Calculated properties

## threefold-coordinated Ga atom with one dangling bond and three N neighbours, near the interface between SiO₂ and the polar faces of GaN, 0.7 Å into the GaN from interface 1, the Ga face, (0001), of GaN against SiO2, total charge 0, reaction: among the atoms of Ga• + HF, a step that breaks N-Ga, Ga-F and O-H and forms Ga-H, Ga-F and Ga-O
LC-ωPBE results
remark: one path at one site in one model; a more direct path may be much lower; more than one step, with one saddle converged; not checked against measurements
forward energy barrier: 1.97 eV
barrier height for the reverse reaction: 0.68 eV

## a C dangling bond (backed by three Si) near the interface of SiO2 on the polar faces of 4H-SiC (model 4), 0.8 Å into the 4H-SiC from interface 2, the C face, (000-1), of 4H-SiC against SiO2, total charge 0, reaction: C• + H2 → C-H + H
r2SCAN results
remark: one path at one site in one model; the same calculation in HSE06 missed its lab check
forward energy barrier: 0.61 eV
barrier height for the reverse reaction: 0.54 eV
reaction energy, ΔE: 0.06 eV

## an O vacancy near the interface of amorphous SiO2 on amorphous InGaZnO4 (model 2), 5.3 Å into the amorphous SiO2 from interface 2, total charge 0, reaction: Si-Si + H2 → Si-H + H-Si
HISS results
remark: one path at one site in one model; may include a change elsewhere in the stack; not checked against measurements
forward energy barrier: 1.73 eV
barrier height for the reverse reaction: 3.78 eV
reaction energy, ΔE: -2.05 eV

## SiO₂ on Si₀.₇₅Ge₀.₂₅(001) with the in-plane lattice parameter of the Si₀.₇₅Ge₀.₂₅ fixed to that of Si, Si dangling bond (backed by two Si and one Ge, a model of the Pb1 centre) near the interface, 1.0 Å into the Si0.75Ge0.25 from interface 1, total charge 0, reaction: Si-H → bare Si + H in a nearby bond
HISS results
remark: one path at one site in one model; the same calculation in HSE06 missed its lab check
forward energy barrier: 2.94 eV
barrier height for the reverse reaction: 0.74 eV
reaction energy, ΔE: 2.20 eV

## an O vacancy near the interface of HfO2/SiO2 on Si0.75Ge0.25(001) strained to Si, 0.3 Å into the Si0.75Ge0.25 from interface 1, the upper (001) face of Si0.75Ge0.25 against SiO2, total charge 0, reaction: Si-Si + HF → Si-F + H-Si
HSE06 results
remark: one path at one site in one model; not checked against measurements
forward energy barrier: 1.31 eV
barrier height for the reverse reaction: 1.76 eV
reaction energy, ΔE: -0.45 eV

## regular Al-O bond near the interface of Al2O3 on As-terminated In0.5Ga0.5As(001), 1.0 Å into the amorphous Al2O3 from interface 1, the upper As-terminated (001) face of In0.5Ga0.5As against Al2O3, total charge 0, reaction: Al-O + H2O → Al-OH + H-O
HISS results
remark: one path at one site in one model; the bonds that change differ from those named; the reactants have a lower arrangement; not checked against measurements
forward energy barrier: 1.09 eV
reaction energy, ΔE: -1.81 eV

## regular network O atom close to the interface of amorphous HfO₂ on amorphous In₂O₃, 1.7 Å into the amorphous HfO2 from interface 2, total charge +1, reaction: O-H → H on another O, sought towards the channel's middle
HISS results
remark: one path at one site in one model; not checked against measurements
forward energy barrier: 0.15 eV

## oxygen vacancy (V_O) close to the interface between amorphous HfO₂ and amorphous InGaZn₄O₇, 6.7 Å into the amorphous InGaZn4O7 from interface 1, total charge +1, reaction: H in the O vacancy → the vacancy + H on a nearby anion
HSE06 results
remark: one path at one site in one model; not checked against measurements
forward energy barrier: 1.03 eV

## Si dangling bond back-bonded to three Si atoms near the Al₂O₃/Si(001) interface, 0.9 Å into the Si from interface 1, the upper (001) face of Si against Al2O3, total charge 0, reaction: Si-H → bare Si + H in a nearby bond
HSE06 results
remark: one path at one site in one model; this method missed its lab check
forward energy barrier: 1.98 eV

## an O vacancy near the interface of amorphous Al2O3 on ZnO(11-20), 5.3 Å into the amorphous Al2O3 from interface 1, total charge +1, reaction: H in the O vacancy → the vacancy + H on a nearby anion
HISS results
remark: one path at one site in one model; not checked against measurements
forward energy barrier: 3.12 eV

## V_O near the SiO₂/Si(001) interface, model 2, 1.4 Å into the amorphous SiO2 from interface 1, total charge 0, reaction: Si-Si + H2O → Si-OH + H-Si
RPBE results
remark: one path at one site in one model; the reactants have a lower arrangement; not checked against measurements
forward energy barrier: 1.29 eV
reaction energy, ΔE: -0.81 eV

## Si2=N• dangling bond near the Si₃N₄/polar GaN interfaces, 5.5 Å into the amorphous Si3N4 from interface 1, the Ga face, (0001), of GaN against Si3N4, total charge 0, reaction: N• + H2 → N-H + H
r²SCAN+rVV10 results
remark: one path at one site in one model; the released atom ends up bonded, not free; the start is hardly a minimum; not checked against measurements
forward energy barrier: 0.03 eV
reaction energy, ΔE: -1.05 eV

## oxygen vacancy (V_O) close to the interface between amorphous Al₂O₃ and amorphous InGaZnO₄, 1.6 Å into the amorphous InGaZnO4 from interface 2, total charge +1, reaction: H in the O vacancy → the vacancy + H on a nearby anion
HSE06 results
remark: one path at one site in one model; not checked against measurements
forward energy barrier: 1.55 eV

## oxygen vacancy (V_O) close to the interface between amorphous Al₂O₃ and amorphous In₃GaZn₂O₈, 1.7 Å into the amorphous In3GaZn2O8 from interface 2, total charge +1, reaction: H in the O vacancy → the vacancy + H on a nearby anion
HISS results
remark: one path at one site in one model; not checked against measurements
forward energy barrier: 1.94 eV
barrier height for the reverse reaction: 1.91 eV
reaction energy, ΔE: 0.03 eV

## oxygen vacancy near the Al₂O₃/GaN(0001) interface, 0.8 Å into the amorphous Al2O3 from interface 1, the Ga face, (0001), of GaN against Al2O3, total charge 0, reaction: the O vacancy + H2 → 2 H on its cations
RPBE results
remark: one path at one site in one model; not checked against measurements
forward energy barrier: 1.30 eV
barrier height for the reverse reaction: 1.98 eV
reaction energy, ΔE: -0.68 eV

## an O vacancy near the interface of amorphous Al2O3 on amorphous InGa3Zn2O8, 0.3 Å into the amorphous InGa3Zn2O8 from interface 1, total charge +1, reaction: H in the O vacancy → the vacancy + H on a nearby anion
r2SCAN results
remark: one path at one site in one model; not checked against measurements
forward energy barrier: 1.66 eV
barrier height for the reverse reaction: 1.75 eV
reaction energy, ΔE: -0.09 eV